PBEsol predicts that Y2ScGaN4 [Cm, monoclinic] has a minimum distance between any two atoms of 2.061 Å.
optB88-vdW gives a thin (001)-oriented layer of NiSi (ca. 11 Å thick, outermost nickel exchanged for platinum) an electron work function of 4.9 eV.
HSE06 predicts that a (11-20)-oriented In2AlAs2Sb surface [P3m1, trigonal] (film 6.5 angstroms in thickness) has a conduction band minimum below the vacuum level of 4.5 eV.
vdW-DF-C09 gives LaAlTa2O8 [Cm] an atomic volume of 14 Å3/atom.
HSE06@PBE predicts that the (0001) facet of lonsdaleite (C) [P6_3/mmc, hexagonal] (6.2 Å layer with hydrogen surface passivation) has a conduction band minimum below the vacuum level of 0.8 eV.
LDA predicts that a sheet of HfZrS2Te2 [Pm] (1 layer) (remark: doubtful: the k-mesh, or the interpolation on it, may be too coarse) has an electronic DOS in a window of about ±0.2 eV centered on the Fermi energy of 0.211 states/eV per atom.
PBE predicts that neutral H at an interstitial site (H_i) in GeC7 [P-43m, cubic] (64-site supercell, μ_Ge at the Ge-rich limit) has a formation energy of 2.2 eV.
PBEsol gives a (1 0 0)-oriented Ni2CuSn surface [Ama2, orthorhombic] (film 6.4 angstroms in thickness) an electronic DOS in a window of about ±0.2 eV centered on the Fermi energy of 0.662 states/eV per atom.
revPBE gives a (1 0 0)-oriented alpha-PbO2-type GeO2 surface (film 4.4 angstroms in thickness) a conduction band minimum below the vacuum level of 5.7 eV.
PBEsol predicts that a (11-20)-oriented Zn2SSe surface [R3m, rhombohedral] (film 7.8 angstroms in thickness) has a surface energy σ of 0.4 J/m².
PBE gives a (1 0 0)-oriented Nb4CN2 surface [I4/mmm, tetragonal] (film 8.9 angstroms in thickness) a theoretical bandgap energy of 0.0 eV.
PBE0@PBE gives As on the P site (AsP) (site 3 of 3) in a sheet of SiP (1/18 substitution) a theoretical largest energy gap near the Fermi level of 3.297 eV and a theoretical HOMO-LUMO gap of 3.297 eV.